Calculated properties

With r²SCAN, we obtain for Y4RhCu2Zn (R-3m, #166) a resistivity times mean free path along worst axis of 14.8 ×10⁻¹⁶ Ω m².
With r²SCAN, we obtain for Ta2Co2GaSb (I-42d, #122) an energy of formation of -0.34 eV per atom.
With r²SCAN, we obtain for Cs4NaHg3F12 (Im-3m, #229) a field gradient Vzz (Cs) of -1.52 ×10²¹ V/m², a field gradient's asymmetry (Cs) of 0.00, a quadrupole coupling size (Cs) of 0.126 MHz, a highest NQR line (Cs) of 0.027 MHz and a field gradient Vzz (Na) of 0.00 ×10²¹ V/m².
With r²SCAN, we obtain for Sc2Mg2Au3 (R-3m, #166) a reflectance (450 nm) of 56 %, a reflectance (550 nm) of 54 %, a reflectance (633 nm) of 63 % and a reflectance (650 nm) of 64 %.
With r²SCAN, we obtain for HfTiMnIr (F-43m, #216) a plasma frequency of 2.60 eV, a rms Fermi velocity of 4.73 ×10⁵ m/s and a resistivity times mean free path of 37.9 ×10⁻¹⁶ Ω m².
With HSE, we obtain for Ca3PbF2 (Cmcm, #63) a calculated least direct gap of 1.27 eV, a calculated band gap with spin-orbit coupling of 0.97 eV and a calculated least direct gap with spin-orbit coupling of 0.97 eV.
With r²SCAN, we obtain for TbFe2Si2 (I4/mmm, #139) an energy of formation of -0.58 eV per atom.
Calculations on Ca2GaAl7 (P4mm) with r²SCAN (remark: metallic, and in good metals electrons carry most of the heat) yield a bulk over shear modulus of 2.08, a longitudinal sound speed of 6.10 km/s, a transverse sound speed of 3.30 km/s, a mean sound speed of 3.69 km/s, a Debye temperature of 400 K and a minimum lattice thermal conductivity of 0.94 W/(m K).
With r²SCAN, we obtain for NbMnGa2 (P4/mmm, #123) an energy of formation of -0.32 eV per atom.
With r2SCAN+rVV10, we obtain for CsYCdSe3 (Cmcm, #63) an electrons per atom (filled shells, Cs 5p) of 6.0, a band centre from the valence band top (filled shells, Cs 5p) of -7.90 eV, an electrons per atom (filled shells, Y 4d) of 1.8, an electrons per atom (filled shells, Cd 4d) of 10, a band centre from the valence band top (filled shells, Cd 4d) of -8.03 eV and an electrons per atom (filled shells, Se 4p) of 5.0.
With r²SCAN, we obtain for La8Rh3Ir (Cm, #8) a mean Bader basin volume (La) of 32.7 Å³, a mean Bader basin volume (Rh) of 29.2 Å³ and a mean Bader basin volume (Ir) of 31.7 Å³.
With r²SCAN, we obtain for Sc2PdAu (Fm-3m, #225) a colour CIELAB (L*) of 67, a colour CIELAB (a*) of 19, a colour CIELAB (b*) of 20 and a colour CIELAB (C*) of 28.
With r²SCAN, we obtain for CsCdCo2Br8 (R-3, #148) a mean spins with what they induce (Co) of 3.49 μB.
With r2SCAN+rVV10, we obtain for KHCl2 (I4/mcm, #140) a volume of 22.6 Å³ per atom.
Calculations on ordered Hf0.25Ti0.75Fe (P4/mmm, #123) with r²SCAN yield an energy of formation of -0.17 eV per atom.
With r²SCAN, we obtain for Y3RuSi2 (Pnma, #62) a plasma frequency of 1.98 eV, a rms Fermi velocity of 2.63 ×10⁵ m/s, a resistivity times mean free path of 35.8 ×10⁻¹⁶ Ω m², a lowest plasma frequency of 1.05 eV, a highest plasma frequency of 3.09 eV and a resistivity times mean free path along best axis of 15.7 ×10⁻¹⁶ Ω m².